DFT results

Compound  Symmetry  Theory  Result  measured
La2MgPdO6  P21/c  r2SCAN meta-GGA  density 6.79 g/cm³; energy above competing phases -71 meV/atom; cohesive energy 5.78 eV/atom  -
Li2Cr3SbO8  P63mc  r2SCAN+U  formation energy -2.25 eV/atom  -
BaBi3  Pm-3m  G0W0@r2SCAN  narrowing of the bands at the Fermi level by G0W0 from r2SCAN 2 %; occupied bandwidth by G0W0 from r2SCAN 4.73 eV; quasiparticle weight Z at the Fermi level by G0W0 from r2SCAN 0.753  -
Li3Ca2SbO6  Fddd  DD-RSH-CAM with spin-orbit coupling  theoretical excess of the least direct gap over the band gap by DD-RSH-CAM 0.00 eV  -
(0001)-oriented MgHfO3 surface  R-3  r2SCAN meta-GGA  ionization energy 6.05 eV  -
Hg3SeF4  Cc  r2SCAN+rVV10  density 8.49 g/cm³; energy above competing phases 16 meV/atom; cohesive energy 2.38 eV/atom  -
YPd2Ga  Pnma  r2SCAN meta-GGA  density 8.46 g/cm³; energy above competing phases -14 meV/atom; cohesive energy 4.71 eV/atom; states at Fermi level 0.57 per eV per atom  -
Ga2Te5  I4/m  r2SCAN+rVV10  density 5.87 g/cm³; energy above competing phases -15 meV/atom; cohesive energy 2.94 eV/atom  density 5.85 g/cm³ (tetragonal, single crystal, directly measured density)
(100)-oriented ordered Ga0.75Al0.25P surface  P-43m  r2SCAN meta-GGA  surface energy 1.24 J/m2  -
Ga4SnO8  C2/m  AMSET without the carriers' screening of phonons (r2SCAN's bands fitted to HSE06's, with spin-orbit coupling)  share of polar phonons in the pure crystal's scattering of electrons at 900 K 98 %; ratio of the best axis's peak power factor with electrons at 900 K by AMSET to the worst axis's at that doping 1.2; peak power factor with electrons at 900 K by AMSET along the best axis 2.7 μW/(cm K²); conductivity with 10¹⁹ electrons per cm³ at 900 K by AMSET 23 S/cm; mobility with 10¹⁹ electrons per cm³ at 900 K by AMSET 15 cm²/(V s)  -
ZrVSi  P4/nmm  r2SCAN meta-GGA  phonon-limited resistivity at 300 K along the best direction in r2SCAN, with any correction for spin-orbit coupling 14.45 μΩ cm  -
Cu3ZnV4O14  P1  r2SCAN+U  shear modulus 30 GPa; Young's modulus 80 GPa  -
Na2LiBe2F7  P-421m  r2SCAN+rVV10  formation energy -3.33 eV/atom  -
defect chalcopyrite ZnGa2S4  -  r2SCAN meta-GGA  theoretical band gap 2.93 eV  -
Sc3AlO  Pm-3m  r2SCAN, with independent particles  film's extinction coefficient k at 365 nm 2.21; film's refractive index n at 365 nm 1.78  -
CsTlSiSe3  C2/m  r2SCAN+rVV10  density-of-states mass of the electrons 1.43 mₑ; density-of-states mass of the holes 3.33 mₑ; electrons' least distance to the next band, among the states near their edge 0.86 eV; electron mass in the lightest direction 0.77 mₑ; electron mass in the heaviest direction 1.46 mₑ; distance from the electrons' edge to the other spin's 0.00 eV  -